Calculated properties

1. iridium monosilicide (space group No. 62), Si vacancy hopping, self-diffusion, lattice parameters ordered b < a < c: optB86b-vdW on r²SCAN geometries (remark: not checked against measurements; activation energies built on it missed their lab check) E_m along [010] 1.14 eV, upper limit on the migration energy for diffusion in all three dimensions 1.45 eV
2. indium(III) phosphide, diffusion of In-site Zr via In vacancies, path: the lowest for long-range travel, charge -2: HSE06 hybrid DFT E_m 1.67 eV
3. rhodium aluminide (space group No. 221), Mo diffusion via vacancies, Al-site substitutional–vacancy pair, vacancy also on the Al site: RPBE on r²SCAN geometries (remark: not checked against measurements; activation energies built on it missed their lab check) migration barrier in all three dimensions 2.79 eV, highest saddle-point energy for solute jumps, relative to the most stable solute–vacancy pair 2.79 eV
4. diffusion of the interstitial H along the Σ19 (331)[1-10] symmetric tilt grain boundary in diamond-cubic Si, charge state -1: DFT (PBEsol) (remark: not checked against measurements; no finite-size charge correction; a filled level lies in the conduction band, so the defect's own charge may not be the cell's) E_m along [11-6] 0.69 eV, lowest-direction migration energy relative to bulk -0.21 eV